Computed values

Crystal & Space group & Case & Functional & Remark & Result \\
\hline
Sc4MoAl3 & Fmmm & - & DFT-HSE06 & - & volume per atom 19.1 Å^3/atom \\
Nb3Mn8Si & P3m1 & neutral Nb vacancy (next to 12 Mn, 3 Nb and 1 Si), 36-atom cell & r2SCAN+rVV10 & doubtful & average DOS within approximately ±0.4 eV of the Fermi level 0.913 states/eV per atom; spin polarization ratio near the Fermi energy -7.33 %; net μ_spin per cell 20.87 Bohr magnetons; maximum spin magnetic moment on a single atom 2.760 Bohr magnetons \\
ClHOTh & R-3m & free-standing 2D crystal, thickness 1 layer & TM & doubtful: it includes the strain energy of another functional's geometry & formation energy per atom -2.45 eV atom⁻¹ \\
FrCu3S2 & P-3m1 & - & DFT-HSE06 & - & calculated widest band gap in the vicinity of the Fermi level 2.899 eV; calculated highest occupied to lowest unoccupied eigenvalue gap 2.899 eV \\
RbSbS2 & P-1 & neutral Rb vacancy (site 1 of 2), 32-atom cell, from the pure elements & DFT-r2SCAN & - & defect formation enthalpy ΔHf 3.67 eV \\
NbOBr2 (niobium oxydibromide) & P-1 & free-standing 2D crystal, thickness 1 layer & DFT-r2SCAN & - & conduction-band effective mass 0.64 m₀ \\
LuNi4Cd & F-43m & - & r2SCAN+rVV10 & - & average DOS within approximately ±0.4 eV of the Fermi level 0.771 states/eV per atom \\
Co2Ge2Zr & I4/mmm & - & r2SCAN+rVV10 & - & calculated Eg 0.00 eV \\